{"formula": "reaction CH3CH2I* → CH2CH2I* + H* on Rh(111) precovered with 1.3 hfac per nm²", "case": "1.57 nm² cell, hfac: hexafluoroacetylacetonate", "xc": "r2SCAN+rVV10//rev-vdW-DF2", "remark": "the same calculation in rev-vdW-DF2 missed its lab check on clean surfaces' barriers; the slab's lower magnetic state isn't used; further bonds break past the saddle", "reaction barrier measured from the adsorbed reactant [eV]": 0.75}
{"formula": "amorphous InGaO_x (In/Ga = 1/1)", "case": "O atom (bonded to 3 Ga; 3.45 Å from the defect) at an O vacancy (charge 0; the missing O was bonded to 1 In and 2 Ga; nearest metals Ga at 1.5 Å, Ga at 1.7 Å, In at 2.3 Å, In at 3.5 Å and In at 3.6 Å)", "xc": "DFT (r2SCAN)", "remark": "not checked against measurements; a learned potential made the glass; with the core hole its sign may differ", "initial-state O 1s binding energy relative to the average for oxygen in the defect-free film [eV]": -0.48, "initial-state O 1s core-level binding energy shift relative to the same atom in the defect-free structure [eV]": 0.01}
{"formula": "W(110), with half a layer of O in threefold hollows (2×1)", "case": "surface W atom (bonded to 2 O and 10 W, and to N of the adsorbate; 1.0 Å below the adsorbate-free surface's top heavy atom) beside the adsorbed product of the step Ti(NMe2)4 → Ti(NMe2)3* + NMe2*, coverage 0.88 per nm²", "xc": "r2SCAN on r2SCAN+rVV10 geometries", "remark": "the product may have lower forms", "ground-state Bader charge of W [e]": 0.86, "Q_Bader of W (final state, incl. core-hole charge) [e]": 0.30}
{"formula": "Si(100)-(2×1), with one H on each dimer atom", "case": "etch step (*Si)2(*SiH)SiH + CF3(g) → (*Si)2(*SiH)Si• + CHF3(g) (CF3• taking H), 1.18 nm² cell", "xc": "rev-vdW-DF2//r2SCAN+rVV10", "remark": "r2SCAN+rVV10 missed its lab check on barriers; semilocal DFT tends to lower or remove radicals' barriers", "activation energy from the adsorbed state [eV]": -0.03, "E(TS) − E(separated reactants) [eV]": -0.18, "reverse activation barrier with respect to the adsorbed final state [eV]": 1.20, "overall activation energy (maximum energy rise from any state to any later state, desorption included) [eV]": 0.18}
{"formula": "ordered Hf0.5Zr0.5O2", "sg": "Pc", "case": "substitutional tantalum impurity at the hafnium site neighboring a substitutional nitrogen impurity at the oxygen site, polar orthorhombic phase, Hf and Zr in alternate (001) planes, charge +2, at a 3-fold site of O, C1 symmetry, atom: the defect's N, with 1 O, 1 Ta, 1 Hf and 1 Zr as neighbours", "xc": "DFT (r2SCAN)", "Einstein frequency along the stiffest axis (all other atoms fixed) [cm^-1]": 686, "ν̃_E (intermediate-stiffness axis, all other atoms fixed) [cm^-1]": 524, "Einstein wavenumber along the softest principal axis (all other atoms fixed) [cm^-1]": 439}
{"formula": "the gas-phase protolysis WHCp2I + HI → WCp2I2 + H2", "xc": "PBE0-D3(BJ)//ωB97X-D3(BJ)", "remark": "the same calculation in ωB97M-V missed its lab check on transition metals' reaction enthalpies", "enthalpy of reaction at 298 K [kJ/mol]": -54.2}
{"formula": "Si0.5Ge0.5(100) with each dimer bearing OH at its Si end and H at its Ge end, on alternating sides from dimer to dimer along the row", "case": "gain peak (mostly the O-H stretch of OH bonded to Si) in the infrared difference spectrum (after less before, reacting groups only, field normal to the surface, 20 cm-1 line width) of the step O-H* + Hf(NMe2)4 → O-Hf(NMe2)3* + HNMe2, lateral cell size 1.2 nm²", "xc": "r2SCAN+rVV10", "remark": "one random arrangement of the alloy; the product may have lower forms", "harmonic vibrational wavenumber ν̃ [cm^-1]": 3783}
{"formula": "wurtzite Al0.67Sc0.33N(0001) capacitor with short-circuited Mo(110) electrodes", "case": "8 cation planes thick, ordered alloy with zigzag chains of the rarer cation, bcc Mo strained to fit the film, single domain, with 1/3 O added for each outermost cation at its top interface, polarized away from the top interface, planes counted from the interface that the polarization points away from", "xc": "r2SCAN+rVV10", "remark": "not checked against measurements; an interface reacted", "average Bader charge of the cations in cation plane 7 [e]": 2.22, "average Bader charge of the cations in cation plane 8 [e]": 2.04}
{"formula": "Ti vacancy in a stack of amorphous HfO2 between TiN(001) electrodes with 5.2 more O per nm²", "case": "4.3 Å deep in the electrode from interface 1, site with 6 N nearest neighbours, areal density 8.6×10¹³ cm⁻²", "xc": "LAK", "remark": "one site in one model; not checked against measurements", "defect formation energy at the electrode's EF, with hcp Ti as the Ti reservoir [eV]": 2.50}
{"formula": "the aqueous cleavage of the Si-C bond of Si(OH)3-CH2Si(OH)3 (a cluster model of SiC or SiCO) by acid hydrolysis with H3O⁺", "case": "3 further explicit waters, etchant at 1 mol/L, dissociative path", "xc": "ωB97M-V/SMD//B3LYP-D4", "remark": "this method missed its lab check; the change with temperature is unreliable; probably too high, as the hydronium must stay beside the bond", "ΔG‡ at 80 °C (maximum rise in G from the reactants or any prior minimum) [kJ/mol]": 176.0, "base-10 logarithm of the per-bond Eyring rate in s⁻¹ at 80 °C and an etchant concentration of 1 mol L⁻¹": -13.2, "ΔG‡ at 160 °C (maximum rise in G from the reactants or any prior minimum) [kJ/mol]": 192.8, "base-10 logarithm of the per-bond Eyring rate in s⁻¹ at 160 °C and an etchant concentration of 1 mol L⁻¹": -10.3}
{"formula": "vacant As site close to the coherent, pseudomorphic Al0.25Ga0.75As/GaAs(001) interface", "case": "5.0 Å into the Al0.25Ga0.75As from interface 1, at a site bonded to 1 Al + 3 Ga, Fermi level at the VBM of GaAs, against grey As", "xc": "HISS", "remark": "one site in one model; not checked against measurements", "ΔEf, charge state +3 [eV]": 3.25, "ΔEf, charge state +2 [eV]": 3.46, "ΔEf, charge state +1 [eV]": 3.42}
{"formula": "zircon-type hafnium silicate", "case": "substitutional nitrogen impurity at the oxygen site, N↑ − N↓ equivalent to 1 μB at q = +4 and 2 μB at q = +3", "xc": "hybrid DFT (HSE06)", "remark": "it has rearranged away from the named sites; the same atoms are lower as another defect; one charge is never the lowest (negative U); the spin is unsure", "configuration coordinate displacement ΔQ for the +4/+3 transition [amu^½ Å]": 10.05, "max. atomic displacement, +4/+3 [Å]": 1.21}
{"formula": "β-silicon nitride", "case": "substitutional hafnium impurity at the silicon site neighboring a substitutional carbon impurity at the silicon site, N↑ − N↓ equivalent to 1 μB at q = -1 and 0 μB at q = -2", "xc": "DFT (r2SCAN)", "remark": "it has rearranged away from the named sites; such values missed their lab check", "Franck–Condon relaxation energy in charge state -2 after a vertical transition from charge state -1 [eV]": 1.65}
{"formula": "m-hafnium oxide", "case": "substitutional iron impurity at the hafnium site, defect charge -2, spin magnetic moment 4 μB", "xc": "DFT (r2SCAN)", "Fe displacement from the ideal lattice site [Å]": 0.07}
{"formula": "bare (0001) surface of θ-TaN ending in an Ta layer", "case": "ordered monolayer of the amine C10H6F17N (R-NH2 → RNH2*, R = 1H,1H,2H,2H-perfluorodecyl), coverage 2.69 molecules nm⁻², 1 per surface cell", "xc": "BEEF-vdW on rev-vdW-DF2 geometries", "remark": "not checked against measurements; the uncoated surface has a lower, rebuilt form", "energy of reaction per attached molecule starting from the unfunctionalised substrate and the gas (negative if downhill) [eV]": -1.66}
{"formula": "crystalline silicon (Fd-3m) with 3.9×10²⁰ cm⁻³ of oxygen impurities occupying 0.781% of the lattice sites", "case": "ordered uncharged dopants of point symmetry mm2, r2SCAN-optimized lattice of the undoped material, spin-orbit effects ignored", "xc": "LAK on r2SCAN geometries", "remark": "not checked against measurements; one dopant per cell can't show mixed charge states", "free-carrier-to-dopant ratio n_free/N_dop (carriers in host bands)": 0.00}